formula & symmetry & system & theory & remark & work function Φ [eV] & observed \\
\hline
ZrTiAg & - & (101) film, about 10 Å thick & DFT-PBEsol & - & 3.9 & - \\
ordered MnCoSi0.5Ge0.5 & P-6m2, hexagonal & (11-20) facet, 4.0 Å film & DFT-PBEsol & - & 4.7 & - \\
ZnRu5Ta4 & P4/mmm, tetragonal & (110) facet, 8.9 Å film & HSE12 & - & 4.8 & - \\
AgAu2Mn & I-4m2, tetragonal & (100) facet, 4.0 Å film & DFT-HSE06 & - & 4.4 & - \\
La3CoAl3Si2 & P-62m & (10-10) surface, 12.2 Å film & DFT-HSE06 & - & 2.7 & - \\
Hf2MgS4 & C2/m, monoclinic & (001) facet, 11.0 Å film & DFT-PBEsol & - & 4.9 & - \\
CoSn4 & P4/nbm & (101) surface, 8.3 Å film & DFT-PBEsol & - & 4.3 & - \\
NiSrGe2 & R-3m, rhombohedral & (11-20) facet, 4.0 Å film & BEEF-vdW & - & 3.6 & - \\
AgPd5Sc4 & P4/mmm, tetragonal & (110) facet, 9.3 Å film & DFT-r2SCAN & - & 3.8 & - \\
PdSe & - & slab cut parallel to the (11-20) plane, about 11 Å thick & mBEEF & - & 5.4 & - \\
SnCu3 & Pm-3m, cubic & (111) facet, 8.8 Å film & DFT-HSE06 & - & 4.6 & - \\
PdCoV2 & P4/mmm, tetragonal & (110) facet, 5.5 Å film & DFT-r2SCAN & - & 4.5 & - \\
WSnS3Se & Imm2 & (110) surface, 15.3 Å film & DFT-PBEsol & - & 5.4 & - \\
orthorhombic Cu3Ge & - & (001) facet, 9.0 Å film & DFT-HSE06 & - & 4.6 & Cu3Ge (Pmmn): work function 4.47 eV (epitaxial film on sapphire, average value, Kelvin probe force microscopy) \\
RuRhNi2 & I-4m2 & (100) surface, 3.6 Å film & BLYP & - & 4.4 & - \\
MnTiBa2Se6 & P-3m1, trigonal & (10-10) facet, 6.0 Å film & DFT-r2SCAN & not the ground state & 4.1 & - \\
Al5Ni2CoRu2 & P4mm, tetragonal & (110) facet, 4.2 Å film & DFT (LDA) & - & 4.9 & - \\
Al5Ir4Ti & P4/mmm, tetragonal & (110) facet, 6.2 Å film & DFT-PBEsol & - & 4.9 & - \\
Rh4Ir & - & slab cut parallel to the (110) plane, about 8 Å thick ({210} on the underlying cubic axes), with Cu for the outermost Rh & mBEEF & - & 4.7 & - \\
RuSrSi2 & - & slab cut parallel to the (010) plane, about 8 Å thick (on the ordered crystal's own axes), with Fe for the outermost Ru & DFT-HSE06 & doubtful & 3.3 & - \\
GaCr2C & R-3m, rhombohedral & (11-20) facet, 8.5 Å film & DFT-r2SCAN & doubtful & 4.2 & - \\
ZnCaGe & P-62m, hexagonal & (10-10) facet, 17.9 Å film & BEEF-vdW & - & 3.0 & - \\
GaAuCa2 & Fm-3m, cubic & (110) facet, 10.2 Å film & DFT-HSE06 & - & 3.2 & - \\
ZnPdBaSb2 & P4/nmm, tetragonal & (110) facet, 9.5 Å film & DFT-r2SCAN & - & 3.6 & - \\